Computed values

[DFT-HSE06] MnAlCl₆ (manganese aluminum chloride) (space group C2/m): total magnetic moment per atom = 0.50 μ_B/atom
[evGW@r2SCAN] ordered In₀.₆Al₀.₄P₀.₂Sb₀.₈ (space group C2), +3% biaxial strain in the (001) plane, other dimensions held: calculated minimum vertical band gap = 0.720 eV
[DFT (LDA)] NaO₂Cl (space group Cmcm): lowest zone-center optical phonon frequency (negative if imaginary) = -127.8 cm^-1
[DFT-PBEsol] Ti₂RuNiP₂ (titanium ruthenium nickel phosphide) (space group I-42d): calculated minimum vertical band gap = 0.678 eV
[r2SCAN+rVV10+SOC] In₃AgAu₂Y₂Ca (space group Ima2) (remark: doubtful: it includes the strain energy of another functional's geometry): E_f = -0.76 eV/atom
[DFT-PBEsol] Cd₂PbSeTe₂ (space group P3m1): m_h* (harmonic average over directions) = 0.292 m_0
[DFT-PBEsol] Cu₃ZnAl₂ intermetallic (space group Imma), -3.6% biaxial strain in the (001) plane: calculated energy band gap = 0.00 eV
[DFT-PBEsol] CdGeAs₂ (space group Amm2): calculated energy band gap = 0.00 eV; vs experiment: CdGeAs2 (chalcopyrite, I-42d): band gap 0.53 eV (298 K)
[DFT-r2SCAN] NbWGaC (niobium tungsten gallium carbide) (space group Pm): mean distance d_avg of the 3 nearest atoms from the W site = 2.120 angstrom
[revM06] Mn₂GeBr₆ (space group P-31m), P-31m order with 33% unlike pairs (remark: doubtful: it includes the strain energy of another functional's geometry): total energy with respect to the P-31m configuration with 67% unlike-atom pairs = 2.040 meV/atom
[DFT-PBEsol] Mn₂PdNiSb₂ (manganese palladium nickel antimonide) (space group R3m), +2% biaxial strain in the (0001) plane, other dimensions held: total magnetic moment per atom = 1.34 μ_B/atom
[DFT-PBEsol] Ti₂Rh₄Ni₂B (titanium rhodium nickel boride) (space group I4/mmm): electronic DOS in a window of about ±0.2 eV centered on the Fermi energy = 0.643 states/eV per atom, VRH shear modulus G = 97.14 GPa, VRH-averaged elastic modulus E = 257.1 GPa, C11 = 405.0 GPa, C12 = 157.5 GPa, C13 = 178.4 GPa
[DFT-PBEsol] La₂SiO₅ (space group C2/c), +3% biaxial strain in the (001) plane: average volume per atom = 16.6 Å^3/atom
[r2SCAN+D3(BJ)] beta-As2Te3 (space group R-3m), +1.6% uniaxial strain along [0001]: elastic strain energy = 0.549 meV/atom, tension-positive uniaxial stress = 0.419 GPa
[PET-OMat-S (machine-learned potential)] CaFeSb₂ (calcium iron antimonide) (space group P4/nmm), at 3 GPa: average volume per atom = 22.4 Å^3/atom
[r2SCAN+SOC] MoS2 (space group P-6m2): calculated minimum vertical band gap = 1.714 eV